Lu4AsP3 (Pm-3m); r2SCAN meta-GGA; arithmetic mean of the Voigt and Reuss shear moduli 71.02 GPa; Hill-averaged Young's modulus 169.5 GPa; elastic stiffness coefficient c11 221.1 GPa; elastic stiffness coefficient c12 27.70 GPa; elastic stiffness coefficient c44 57.66 GPa; VRH Poisson's ratio 0.194